DFT results

formula, symmetry, method, result
cubic GaAs, -, "PBEsol, with HSE06's band energies", "acoustic phonons' share of the electrons' resistance, to the nearest 5% 15 %; momentum relaxation time of electrons 520 fs; electron mobility from full matrix elements, along the best axis 13000 cm²/(V s); size of the Seebeck coefficient with 10¹⁸ electrons per cm³, by that model 130 μV/K; electrons' density-of-states mass on HSE06's bands 0.06 mₑ; acoustic phonons' share of the holes' resistance, to the nearest 5% 25 %"
strontium beryllium oxide (Sr2BeO3), Cmce, "PBEsol, with HSE06's band energies", "acoustic phonons' share of the electrons' resistance, to the nearest 5% 5 %; momentum relaxation time of electrons 10 fs; electron mobility from full matrix elements, along the best axis 36 cm²/(V s); size of the Seebeck coefficient with 10¹⁸ electrons per cm³, by that model 400 μV/K; electrons' density-of-states mass on HSE06's bands 0.70 mₑ; weighted electron mobility, the mobility times the density-of-states mass to the power 3/2 16 cm²/(V s)"
magnesium zinc telluride (MgZn3Te4), I-42m, "PBEsol, with HSE06's band energies", "acoustic phonons' share of the electrons' resistance, to the nearest 5% 5 %; momentum relaxation time of electrons 72 fs; electron mobility from full matrix elements, along the best axis 880 cm²/(V s); size of the Seebeck coefficient with 10¹⁸ electrons per cm³, by that model 220 μV/K; electrons' density-of-states mass on HSE06's bands 0.14 mₑ; electron mobility in the basal plane, where the crystal is tetragonal, trigonal or hexagonal 880 cm²/(V s)"
CoAsS, P213, "PBEsol, with HSE06's band energies", "acoustic phonons' share of the electrons' resistance, to the nearest 5% 5 %; momentum relaxation time of electrons 44 fs; electron mobility from full matrix elements, along the best axis 30 cm²/(V s); size of the Seebeck coefficient with 10¹⁸ electrons per cm³, by that model 620 μV/K; electrons' density-of-states mass on HSE06's bands 4.13 mₑ; acoustic phonons' share of the holes' resistance, to the nearest 5% 5 %"
Bi2OS2, P4/nmm, "PBEsol, with HSE06's band energies", "acoustic phonons' share of the electrons' resistance, to the nearest 5% 5 %; momentum relaxation time of electrons 23 fs; electron mobility from full matrix elements, along the best axis 360 cm²/(V s); size of the Seebeck coefficient with 10¹⁸ electrons per cm³, by that model 430 μV/K; electrons' density-of-states mass on HSE06's bands 1.10 mₑ; electron mobility in the basal plane 360 cm²/(V s)"
GaSiO3, P-31m, "PBEsol, with HSE06's band energies", "acoustic phonons' share of the electrons' resistance, to the nearest 5% 5 %; momentum relaxation time of electrons 39 fs; electron mobility from full matrix elements, along the best axis 200 cm²/(V s); size of the Seebeck coefficient with 10¹⁸ electrons per cm³, by that model 320 μV/K; electrons' density-of-states mass on HSE06's bands 0.39 mₑ; electron mobility in the basal plane, where the crystal is tetragonal, trigonal or hexagonal 160 cm²/(V s)"
DyAlO3, Pnma, "PBEsol, with HSE06's band energies", "acoustic phonons' share of the electrons' resistance, to the nearest 5% 5 %; momentum relaxation time of electrons 6 fs; electron mobility from full matrix elements, along the best axis 11 cm²/(V s); size of the Seebeck coefficient with 10¹⁸ electrons per cm³, by that model 560 μV/K; electrons' density-of-states mass on HSE06's bands 2.87 mₑ; acoustic phonons' share of the holes' resistance, to the nearest 5% 10 %"
chalcopyrite ZnSiAs2, I-42d, "PBEsol, with HSE06's band energies", "acoustic phonons' share of the electrons' resistance, to the nearest 5% 15 %; momentum relaxation time of electrons 92 fs; electron mobility from full matrix elements, along the best axis 550 cm²/(V s); size of the Seebeck coefficient with 10¹⁸ electrons per cm³, by that model 400 μV/K; electrons' density-of-states mass on HSE06's bands 0.55 mₑ; electron mobility in the basal plane, where the crystal is tetragonal, trigonal or hexagonal 550 cm²/(V s)"